DFT results

At the r2SCAN level, Ba substituting for Sr (BaSr) in hexagonal CuPdSr2As2 (P-6m2) (1 in 8) shows a substitution energy E_sub of 0.18 eV.
According to PBEsol, Zr substituting for Hf (ZrHf) in tetragonal Au4MnHf (P4/mmm) (1 in 4) has a substitution energy E_sub of -0.02 eV.
At the PET-OMat-S (machine-learned potential) level, Mo substituting for W (MoW) in cubic WN2 (Fd-3m) (1 in 8) shows a substitution energy E_sub of 0.39 eV.
At the SevenNet-0 (machine-learned potential) level, F substituting for B (FB) in cubic Hf4BC3 (Pm-3m) (1 in 4) shows a substitution energy E_sub of -3.54 eV.
According to r2SCAN, Pd substituting for Cu in SrCuTaS4 (P21/m) (1 in 4) has a substitution energy E_sub of 0.76 eV.
At the r²SCAN+D3(BJ) level, Al substituting for Os (AlOs) in rhombohedral OsLi2Cl6 (R-3) (1 in 4) shows a substitution energy E_sub of -4.83 eV.
At the HSE06 level, Rh substituting for Ge (RhGe) (site 2 of 2) in orthorhombic GeS2 (Fdd2) (1 in 12) shows a substitution energy E_sub of 1.61 eV.
At the PET-MAD-S 1.6 (machine-learned potential) level, Mg substituting for Zn (MgZn) in orthorhombic ordered Cd0.25Hg0.25Zn0.5Te (Pmm2) (1 in 8) shows a substitution energy E_sub of -1.01 eV.
According to r²SCAN+D3(BJ), Al substituting for Sn (AlSn) in trigonal SnHf2SSe5 (P3m1) (1 in 4) has a substitution energy E_sub of -0.47 eV.
At the MS0 level, Sn substituting for Te (SnTe) in 1T-HfTe2 (1 in 18) (remark: doubtful: it includes the strain energy of another functional's geometry) shows a substitution energy E_sub of 2.32 eV.
According to HSE06, Ni substituting for Ca (NiCa) in fluorite CaF2 (1 in 8) (remark: doubtful: it includes the strain energy of another functional's geometry) has a substitution energy E_sub of 6.51 eV.
At the r2SCAN level, Ga substituting for Tl (GaTl) in trigonal TlPdYb (P31m) (1 in 9) shows a substitution energy E_sub of -0.46 eV.
According to r2SCAN, substitutional Zr (ZrMo) in cubic Mo (Im-3m) (1 in 32) (remark: doubtful) has a substitution energy E_sub of -0.18 eV.
At the PBEsol level, Ag substituting for Cu (AgCu) in monoclinic Cu4Tl3NaTe2O12 (C2/m) (1 in 8) (remark: not the ground state) shows a substitution energy E_sub of 1.19 eV.
According to r²SCAN+D3(BJ)-ATM, Cl substituting for C in AgBC4N4 (P-43m) (1 in 12) has a substitution energy E_sub of 2.65 eV.
At the PBEsol level, Bi substituting for Ge (BiGe) in tetragonal ordered Y2Si0.5Ge0.5S (I-4m2) (1 in 4) shows a substitution energy E_sub of 0.40 eV.
According to r2SCAN, As substituting for Sb (AsSb) in rhombohedral LaMg8Sb6 (R-3) (1 in 12) has a substitution energy E_sub of -0.49 eV.
According to PBEsol, As substituting for vanadium (As_V) in scheelite VScO4 (1 in 8) has a substitution energy E_sub of 3.56 eV.
At the HSE06 level, P substituting for N (PN) (next to 6 Ta) in trigonal NbTa2CN2 (P3m1) (1 in 8) shows a substitution energy E_sub of 2.69 eV.
According to PBEsol, Ga substituting for Be in Be2Hf (P6/mmm) (1 in 24) has a substitution energy E_sub of -0.92 eV.
At the SevenNet-0+D3(BJ) (machine-learned potential) level, Hf substituting for Ta (HfTa) in orthorhombic CsB2TaO6 (Pmn2_1) (1 in 4) shows a substitution energy E_sub of -0.23 eV.
At the PET-OMat-S (machine-learned potential) level, Co substituting for Ni (CoNi) in tetragonal Au6NiMg (P4/mmm) (1 in 4) shows a substitution energy E_sub of 0.57 eV.
According to r2SCAN, Sc substituting for Hf (ScHf) in orthorhombic WHfSi (Pnma) (1 in 8) has a substitution energy E_sub of 0.06 eV.
According to WC, As substituting for Pb in Sc3BPb (R-3m) (1 in 7) (remark: doubtful: it includes the strain energy of another functional's geometry) has a substitution energy E_sub of -0.49 eV.